DFT results

## tantalum and nitrogen co-doped monoclinic Hf0.5Zr0.5O2 (P21/c) with cation-site and anion-site dopant fractions of 3.12% and 1.56% respectively, σ = 0, single SQS configuration, Zr16Hf15TaO63N
r2SCAN+rVV10 results
remark: not checked against measurements
total energy difference with respect to the polar Pca2_1 polymorph: -41.3 meV per formula unit

## tetragonal (P42/nmc) ZrO2 with Yb on 12.5% of the cation sites and compensating vacancies on 3.12% of the O sites, stress-free, one quasi-random Zr28Yb4O62 cell
DFT-r2SCAN results
remark: the same calculation in r2SCAN+rVV10 missed its lab check
total energy difference with respect to the polar Pca2_1 polymorph: -29.7 meV per formula unit

## tetragonal P42/nmc phase of HfO2 with Al (3.12% of cation sites) and Gd (3.12% of cation sites), charge-balanced by vacancies on 1.56% of the O sublattice, σ = 0, single SQS configuration, Hf30AlGdO63
r2SCAN+rVV10 results
remark: this method missed its lab check; the tetragonal cell is distorted, and is tetragonal only on average
total energy difference with respect to the polar Pca2_1 polymorph: 19.1 meV per formula unit

## antipolar orthorhombic (Pbca) ZrO2 co-doped with 3.12 cat.% Ga and 3.12 cat.% Ta, σ = 0, single SQS configuration, Zr30GaTaO64
HSE06 on r2SCAN+rVV10 geometries results
remark: not checked against measurements
total energy difference with respect to the polar Pca2_1 polymorph: -0.5 meV per formula unit

## tetragonal (P42/nmc) Hf0.5Zr0.5O2:Fe with Fe at a cation-site fraction of 12.5% and compensating V_O at an O-site fraction of 3.12%, σ = 0, single SQS configuration, Hf14Zr14Fe4O62
r2SCAN+rVV10 results
remark: this method missed its lab check; the tetragonal cell is distorted, and is tetragonal only on average
total energy difference with respect to the polar Pca2_1 polymorph: -21.1 meV per formula unit

## tetragonal (P42/nmc) ZrO2:Yb with Yb at a cation-site fraction of 18.8% and compensating V_O at an O-site fraction of 4.69%, σ = 0, single SQS configuration, Zr26Yb6O61
r2SCAN+rVV10 results
remark: this method missed its lab check; the polar phase is strongly distorted; nearer to cubic than to tetragonal
total energy difference with respect to the polar Pca2_1 polymorph: -67.7 meV per formula unit

## antipolar orthorhombic (Pbca) ZrO2 with Ti on 25% of the cation sites, stress-free, one quasi-random Zr24Ti8O64 cell
DFT-PBEsol results
remark: not checked against measurements
total energy difference with respect to the polar Pca2_1 polymorph: -2.2 meV per formula unit

## tetragonal (P42/nmc) ZrO2 with Ca on 6.25% of the cation sites and compensating vacancies on 3.12% of the O sites, stress-free, one quasi-random Zr30Ca2O62 cell
r2SCAN+rVV10 results
remark: this method missed its lab check; the polar phase is strongly distorted
total energy difference with respect to the polar Pca2_1 polymorph: -23.4 meV per formula unit

## indium-doped ZrO2, antipolar orthorhombic phase (Pbca), 12.5% of cation sites doped, 3.12% of oxygen sites vacant as compensation, σ = 0, single SQS configuration, Zr28In4O62
r2SCAN+rVV10 results
remark: not checked against measurements
total energy difference with respect to the polar Pca2_1 polymorph: -7.8 meV per formula unit

## antipolar orthorhombic (Pbca) ZrO2 with La on 6.25% of the cation sites, Ge on 3.12% of the cation sites and compensating vacancies on 1.56% of the O sites, stress-free, one quasi-random Zr29La2GeO63 cell
DFT-r2SCAN results
remark: not checked against measurements
total energy difference with respect to the polar Pca2_1 polymorph: -2.9 meV per formula unit

## monoclinic (P21/c) ZrO2 with Er on 18.8% of the cation sites and compensating vacancies on 4.69% of the O sites, stress-free, one quasi-random Zr26Er6O61 cell
DFT-PBEsol results
remark: not checked against measurements; the polar phase is strongly distorted; a more distorted form of the stress-free polar phase is lower
total energy difference with respect to the polar Pca2_1 polymorph: -23.5 meV per formula unit

## t-phase HfO2 (space group P42/nmc) with 3.12 cation% La and 3.12 cation% Nb, σ = 0, single SQS configuration, Hf30LaNbO64
DFT-r2SCAN results
remark: the same calculation in r2SCAN+rVV10 missed its lab check; the tetragonal cell is distorted, and is tetragonal only on average
total energy difference with respect to the polar Pca2_1 polymorph: 58.7 meV per formula unit

## antipolar Pbca phase of ZrO2 with 12.5% of the cations replaced by Y, another 6.25% by Si and 3.12% of the O atoms removed for charge compensation, σ = 0, single SQS configuration, Zr26Y4Si2O62
r2SCAN+rVV10 results
remark: not checked against measurements
total energy difference with respect to the polar Pca2_1 polymorph: 6.8 meV per formula unit

## monoclinic (P21/c) ZrO2 where Gd and Ge occupy 6.25% and 3.12% of the cation sites and compensating vacancies occupy 1.56% of the O sites, σ = 0, single SQS configuration, Zr29Gd2GeO63
DFT-r2SCAN results
remark: not checked against measurements
total energy difference with respect to the polar Pca2_1 polymorph: -35.0 meV per formula unit

## Y-doped m-Hf0.5Zr0.5O2 (space group P21/c), 6.25 cat.% Y, with 1.56% compensating and 3.12% uncompensated vacancies on the O sites, σ = 0, single SQS configuration, Hf15Zr15Y2O61
HSE06 on r2SCAN+rVV10 geometries results
remark: not checked against measurements; a structure wasn't relaxed in its final electronic state; an electronic state is unsure
total energy difference with respect to the polar Pca2_1 polymorph: -45.7 meV per formula unit

## monoclinic (P21/c) HfO2 with Sc on 12.5% of the cation sites and Ta on 12.5% of the cation sites, stress-free, one quasi-random Hf24Sc4Ta4O64 cell
r2SCAN+rVV10 results
remark: not checked against measurements
total energy difference with respect to the polar Pca2_1 polymorph: -44.6 meV per formula unit

## Ti-doped m-HfO2 (P21/c), 12.5 cat% Ti, σ = 0, single SQS configuration, Hf28Ti4O64
DFT-r2SCAN results
remark: not checked against measurements
total energy difference with respect to the polar Pca2_1 polymorph: -67.5 meV per formula unit

## 25 cation% Zr-substituted m-phase HfO2 (P21/c) with sequential dopant filling of contiguous cation layers stacked along the a direction of the polar phase, fully relaxed Hf24Zr8O64 supercell
DFT-PBEsol results
remark: not checked against measurements
total energy difference with respect to the polar Pca2_1 polymorph: -58.5 meV per formula unit

## tetragonal (P42/nmc) Hf0.5Zr0.5O2 with Cd on 3.12% of the cation sites and compensating vacancies on 1.56% of the O sites, stress-free, one quasi-random Zr16Hf15CdO63 cell
DFT (LDA) results
remark: the same calculation in r2SCAN+rVV10 missed its lab check
total energy difference with respect to the polar Pca2_1 polymorph: 24.9 meV per formula unit

## antipolar orthorhombic Pbca Hf0.75Zr0.25O2 with an uncompensated oxygen-vacancy concentration of 1.56% of O sites, σ = 0, single SQS configuration, Hf24Zr8O63
DFT (LDA) results
remark: not checked against measurements
total energy difference with respect to the polar Pca2_1 polymorph: -18.0 meV per formula unit

## non-polar orthorhombic (Pbcn) HfO2 with Y on 6.25% of the cation sites and compensating vacancies on 1.56% of the O sites, with the dopants filling adjacent cation planes in turn, normal to the polar phase's b axis, fully relaxed Hf30Y2O63 supercell
r2SCAN+rVV10 results
remark: not checked against measurements
total energy difference with respect to the polar Pca2_1 polymorph: 89.9 meV per formula unit

## antipolar o-HfO2 (Pbca) doped with 12.5 cat.% Nb and with N on 6.25% of the anion sites, σ = 0, single SQS configuration, Hf28Nb4O60N4
HSE06 on r2SCAN+rVV10 geometries results
remark: not checked against measurements
total energy difference with respect to the polar Pca2_1 polymorph: 0.3 meV per formula unit

## monoclinic ZrO2 in P21/c symmetry with an Si fraction of 6.25% on the cation sites, dopants occupying neighbouring cation planes in turn, the planes normal to c of the polar phase, fully relaxed Zr30Si2O64 supercell
r2SCAN+rVV10 results
remark: not checked against measurements; the monoclinic phase is strongly distorted
total energy difference with respect to the polar Pca2_1 polymorph: -39.7 meV per formula unit

## monoclinic (P21/c) ZrO2 with uncompensated vacancies on 4.69% of the O sites, stress-free, Zr32O61 cell
HSE06 on r2SCAN+rVV10 geometries results
remark: not checked against measurements
total energy difference with respect to the polar Pca2_1 polymorph: -51.5 meV per formula unit

## tetragonal (P42/nmc) HfO2 with Lu on 6.25% of the cation sites and Nb on 6.25% of the cation sites, stress-free, one quasi-random Hf28Lu2Nb2O64 cell
DFT-PBEsol results
remark: the same calculation in r2SCAN+rVV10 missed its lab check
total energy difference with respect to the polar Pca2_1 polymorph: 55.9 meV per formula unit

## monoclinic Hf0.5Zr0.5O2 (P21/c) alloyed with Ca and W at 6.25% and 6.25% of the metal sites, respectively, σ = 0, single SQS configuration, Hf14Zr14Ca2W2O64
DFT-PBEsol results
remark: not checked against measurements
total energy difference with respect to the polar Pca2_1 polymorph: -45.1 meV per formula unit

## monoclinic (P21/c) HfO2 with Y on 12.5% of the cation sites, Si on 6.25% of the cation sites and compensating vacancies on 3.12% of the O sites, stress-free, one quasi-random Hf26Y4Si2O62 cell
HSE06 on r2SCAN+rVV10 geometries results
remark: not checked against measurements; the polar phase is strongly distorted
total energy difference with respect to the polar Pca2_1 polymorph: -30.2 meV per formula unit

## tetragonal (P42/nmc) Hf0.5Zr0.5O2 with C on 6.25% of the cation sites, stress-free, one quasi-random Hf15Zr15C2O64 cell
r2SCAN+rVV10 results
remark: this method missed its lab check; the tetragonal cell is distorted, and is tetragonal only on average
total energy difference with respect to the polar Pca2_1 polymorph: 14.2 meV per formula unit

## t-phase ZrO2 (space group P42/nmc) with 3.12 cation% Gd and 3.12 cation% Nb, σ = 0, single SQS configuration, Zr30GdNbO64
DFT-r2SCAN results
remark: the same calculation in r2SCAN+rVV10 missed its lab check
total energy difference with respect to the polar Pca2_1 polymorph: 22.7 meV per formula unit

## antipolar orthorhombic (Pbca) HfO2 with Sm on 6.25% of the cation sites and compensating vacancies on 1.56% of the O sites, stress-free, one quasi-random Hf30Sm2O63 cell
r2SCAN+rVV10 results
remark: not checked against measurements
total energy difference with respect to the polar Pca2_1 polymorph: -14.2 meV per formula unit

## Gd-doped m-HfO2 (P21/c), 12.5 cat% Gd, with 3.12% compensating O vacancies, σ = 0, single SQS configuration, Hf28Gd4O62
r2SCAN+rVV10 results
remark: not checked against measurements
total energy difference with respect to the polar Pca2_1 polymorph: -16.5 meV per formula unit

## antipolar orthorhombic (Pbca) ZrO2 doped with 6.25 cat.% Ce, σ = 0, single SQS configuration, Zr30Ce2O64
DFT-r2SCAN results
remark: not checked against measurements
total energy difference with respect to the polar Pca2_1 polymorph: -5.8 meV per formula unit